DFT results

Si interstitial near the SiO2/Si3N4 interface, 6.6 Å into a-Si3N4 from interface 2, q = +4: 4 N neighbours, q = -2: 1 H + 2 N + 1 Si neighbours by HSE06 hybrid DFT (remark: one site in one model; includes a wider rearrangement of the stack; its rebonding leaves an atom further out short of a bond; the defect moves or rebonds away from this site; not converged with the cell's size; its depth differs with its charge; this method missed its lab check) => effective correlation energy U (charge 0) 1.86 eV
reaction Rh(acac)(CO)2* + O* → Rh(CH3C(O)CHC(CH2)O)(CO)2* + OH* on Rh(100), acac: acetylacetonate by harmonic transition-state theory on r²SCAN+rVV10//rev-vdW-DF2 (remark: the same calculation in rev-vdW-DF2 missed its lab check on barriers) => log10 of the forward rate constant in s⁻¹ (200 °C, per site at unit coverages) 3.4, log10 of the forward rate constant in s⁻¹ (300 °C, per site at unit coverages) 4.9, log10 of the forward rate constant in s⁻¹ (400 °C, per site at unit coverages) 6.0, log10 of the backward rate constant in s⁻¹ (300 °C, per site at unit coverages) 3.3
amorphous 2:3:1 indium-gallium-zinc oxide, Ga atom (bonded to 4 O; 3.32 Å from the defect) at an O vacancy (charge +2; the missing O was bonded to 1 In, 2 Ga and 1 Zn; nearest metals Zn at 2.2 Å, Ga at 2.3 Å, Ga at 2.3 Å, In at 2.5 Å and Ga at 3.3 Å) by r2SCAN meta-GGA (remark: such values missed their lab check; a learned potential made the glass; includes a lasting rearrangement of the glass; the sign means little, as η is near 1) => quadrupole coupling C_Q of ⁷¹Ga -15.3 MHz, field-gradient asymmetry η 0.95
V_Si near the interface of Al2O3 on the 4H polytype of SiC, (0001) face, 1.4 Å into the 4H-SiC from interface 2, the C face, (000-1), of 4H-SiC against Al2O3, at a site bonded to 4 C, Fermi level at the VBM of 4H-SiC, against Si by HSE06 hybrid DFT (remark: one site in one model; the defect moves or rebonds away from this site; not checked against measurements) => formation energy (charge +1) 1.19 eV, formation energy (charge 0) 3.80 eV